First-principles data

Sr₃GeO₅ in I4cm, No. 108 by HSE → theoretical energy band gap 4.50 eV
cubic double perovskite Ba₂YIrO₆ by time-dependent LDA → main EELS peak energy (TDDFT) 27.1 eV
Ga₅As₃Te₃ in Pmm2, No. 25 by rev-vdW-DF2 → theoretical energy band gap 0.00 eV
BiNiO(AsO₄) in P-1, No. 2, temperature: 300, mass of: Bi, mass: 65.0 by Boltzmann equation in r2SCAN+U, with Bi's mass set to 65 → mean relative phonon linewidth at 300 K (BTE, r2SCAN+U, one element's mass changed) 1.95 %, relative coherence contribution to the lattice thermal conductivity at 300 K (BTE, r2SCAN+U, mass of one element modified) 5.52 %, 4ph share of the total scattering rate of heat-carrying phonons at 300 K (r2SCAN+U phonon BTE, mass substitution on one element) 5.3 %, mean free path above which phonons carry half of the heat at 300 K (Boltzmann transport equation, r²SCAN+U, altered mass for one element) 43.5 nm
PdPS in Pbcn, gap: HSE06, wavelength: 1550, thickness: 500 by r2SCAN with independent particles and HSE06's gap → spread of the absorption onset energy E_onset between polarisations 0.09 eV, abs. coeff. (1550 nm) 0.00 per μm, theoretical maximum solar cell efficiency for a film 500 nm thick 20.2 %, independent-particle electronic dielectric constant 10.86
SiTe₂ in I-42d, No. 122 by HSE06+D3 → theoretical lowest direct bandgap 1.70 eV, D_calc 5.12 g/cm3, energy relative to competing phases 12 meV per atom; vs measured: SiTe2 (CdI2 type, P-3m1): density 4.39 g/cm³ (pycnometry)
Ti₄TaN₅ in I4/m, No. 87 by r²SCAN → D_calc 7.55 g/cm3, energy relative to competing phases 46 meV per atom, E_coh 6.84 eV atom⁻¹, total DOS at the Fermi energy 0.40 per eV per atom
ordered Hg₀.₅Cd₀.₅O in C2/m, No. 12 by HSE → theoretical lowest direct bandgap 1.96 eV, theoretical band gap with SOC 1.98 eV
2H-TaSe2 in P63/mmc by rev-vdW-DF2 → D_calc 8.43 g/cm3, energy relative to competing phases 5 meV per atom, total DOS at the Fermi energy 0.93 per eV per atom; vs measured: density 8.66 g/cm³ (2H)
zircon-type LuPO4 in I41/amd by HSEsol → theoretical energy band gap 8.07 eV; vs measured: band gap 8.27 eV (approximate)
chalcopyrite ZnGeP₂ in I-42d, No. 122 by HSE → theoretical lowest direct bandgap 2.06 eV, D_calc 4.13 g/cm3, energy relative to competing phases -36 meV per atom; vs measured: smallest direct gap 2.39 eV (300 K, reflectance spectra), density 4.04 g/cm³ (chalcopyrite, 298 K)
Mg₄VO₅ in C2/m, No. 12, temperature: 300 by Boltzmann equation in r2SCAN → mean fractional phonon linewidth ⟨Γ/ω⟩ at T = 300 K from r²SCAN 0.7 %, fraction of the phonon thermal conductivity carried by interband tunneling at 300 K (r2SCAN BTE) 1.90 %
Zn₃In₂Te₆ in C2, No. 5, temperature: 300 by Boltzmann equation in r2SCAN+rVV10 → direction-averaged lattice contribution to the thermal conductivity at 300 K from Boltzmann transport theory at the r2SCAN level 3.76 W/(m·K), 300 K lattice thermal conductivity (LTC) in the lowest-κ direction from r2SCAN Boltzmann transport calculations 3.58 W/(m·K), lattice thermal conductivity anisotropy ratio κ_max/κ_min at 300 K (BTE, r2SCAN) 1.11, average phonon broadening relative to mode frequency at 300 K from the BTE with the r2SCAN functional 1.20 %, fraction of the phonon thermal conductivity carried by interband tunneling at 300 K (r2SCAN BTE) 1.89 %
Cd₄Te₂SeS in I-4, No. 82 by G0W0 from r2SCAN (with r2SCAN's spin-orbit coupling added) → smallest direct bandgap in single-shot GW (G₀W₀) with spin–orbit effects 1.59 eV, theoretical ΔEg (direct minus fundamental, SOC-corrected G0W0) 0.00 eV
Cu₆Mn₉O₂₀ in Cm, No. 8 by r2SCAN+U with the gap of HSE06, with independent particles → film k at 365 nm 1.08, 365 nm refractive index (RI) of the film 2.24
Co₆Si₂B in P-62m, No. 189 by r²SCAN → highest magnetic moment on any atom 1.47 μB, volume magnetization μ0M 0.00 T, Fermi-level spin polarization magnitude 0.00 %, E(lowest non-FM order) − E(FM) -7 meV per magnetic atom
Sc₂Pt(210) surface in Pnma, No. 62 by r²SCAN → specific surface energy 1.49 J m⁻²
Sr₂Ti₃O₈ in C2/m, No. 12 by r²SCAN → optical dielectric constant 4.35, min. optical phonon freq. (Γ point) 48 cm⁻¹, max. Gamma-point phonon frequency (incl. LO/TO splitting) 744 cm⁻¹
Ti₈C₄N₃ in C2/m, No. 12 by r²SCAN → principal plasma energy ratio ħω_p,mid/ħω_p,max 0.93, planar-surface αs 48 %, daylight transmittance at a film thickness of 10 nm 34 %, localised surface plasmon Q factor (−ε1/ε2) for 633 nm light 0.00, optical reflectivity at a wavelength of 633 nm 48 %, reflectance difference between polarizations at 633 nm 9 points
OsSbTe in P21/c by r²SCAN → bulk elastic modulus 132 GPa
MgAlH₅ in C222₁, No. 20 by r2SCAN+rVV10 → bulk elastic modulus 52 GPa
MgZr₂Cu in P4mm, No. 99 by r2SCAN, from the optical spectrum → plasma frequency of the Drude term 3.82 eV
GaSiTe in R-3m by r2SCAN+rVV10 → magnetization M 0.00 Bohr magnetons per atom
LiFeSi in P2₁/m, No. 11 by r²SCAN → bulk elastic modulus 60 GPa